DFT results

compound	symmetry	system	method	remark	result
monoclinic Sn3TaS6Se2	Pm	-	r2SCAN+rVV10	doubtful: the average over energy may be far from the value at the Fermi level itself, and can even change the other way	electronic density of states near the Fermi level (within about 0.4 eV) 0.169 states/eV per atom
tetragonal Co2Si3	P-4c2	-	GGA-PBEsol	-	electronic density of states near the Fermi level (within about 0.4 eV) 0.659 states/eV per atom
MnAl6	Cmcm	-	DFT-LDA	-	electronic density of states near the Fermi level (within about 0.4 eV) 0.338 states/eV per atom
Ag8CuSn3	P3m1	-	HISS	doubtful	electronic density of states near the Fermi level (within about 0.4 eV) 0.234 states/eV per atom
Mg4Sc6HfZr	I4/mmm	-2% biaxial strain in the (001) plane	HISS	-	electronic density of states near the Fermi level (within about 0.4 eV) 0.678 states/eV per atom; mean in-plane stress σ_∥ (positive = tensile) -1.098 GPa
orthorhombic PbInZn4Si2As8	Amm2	under uniaxial strain of -1% in the [010] direction	GAM	-	electronic density of states near the Fermi level (within about 0.4 eV) 0.354 states/eV per atom; strain energy E_s 0.396 meV atom⁻¹; σ (uniaxial, tension positive) -0.528 GPa
trigonal W3NbSe7Te	P3m1	-	rVV10	-	electronic density of states near the Fermi level (within about 0.4 eV) 0.289 states/eV per atom; G_Hill 25.14 GPa; modulus of elasticity (Hill average) 63.98 GPa; C11 130.0 GPa; C12 46.00 GPa; C13 15.33 GPa
rhombohedral Bi3In3Se7S	R3m	under biaxial strain of +2.25% in the (11-20) plane	LAK	-	electronic density of states near the Fermi level (within about 0.4 eV) 0.241 states/eV per atom
orthorhombic Ga2MnSbO8	Cmmm	-	PBEsol+SOC	-	electronic density of states near the Fermi level (within about 0.4 eV) 0.275 states/eV per atom; maximum site-projected spin moment 2.221 Bohr magnetons; highest atom-resolved orbital moment m_L in absolute value 0.015 Bohr magnetons
orthorhombic WSiO4	Pmm2	Pmm2-ordered, unlike-pair fraction 40%	LAK	-	electronic density of states near the Fermi level (within about 0.4 eV) 0.218 states/eV per atom
tetragonal AuMn3N	P-4m2	-	GGA-PBEsol	-	electronic density of states near the Fermi level (within about 0.4 eV) 0.906 states/eV per atom; maximum site-projected spin moment 2.936 Bohr magnetons
Mo2Re2S5TeSe2	Pm	+1.5% uniaxial strain along [100], other dimensions held	DFT-LDA	-	electronic density of states near the Fermi level (within about 0.4 eV) 0.439 states/eV per atom
rhombohedral Pb3Si4C2Ge5	R3m	-	r²SCAN	-	electronic density of states near the Fermi level (within about 0.4 eV) 0.178 states/eV per atom
TaNbS4	P-3m1	-1% biaxial strain in the (0001) plane	r2SCAN+D3(BJ)	-	electronic density of states near the Fermi level (within about 0.4 eV) 0.637 states/eV per atom; strain energy E_s 3.182 meV atom⁻¹; mean in-plane stress σ_∥ (positive = tensile) -2.835 GPa
cubic NbMnBa2O6	Fm-3m	AFM stacking of FM (001) layers	r²SCAN	-	electronic density of states near the Fermi level (within about 0.4 eV) 0.073 states/eV per atom; maximum site-projected spin moment 3.680 Bohr magnetons; E − E_FM (FM-initialized reference) -69.76 meV per Mn atom
monoclinic Ti3Zr2Si4	P21/c	-	r²SCAN	-	electronic density of states near the Fermi level (within about 0.4 eV) 0.589 states/eV per atom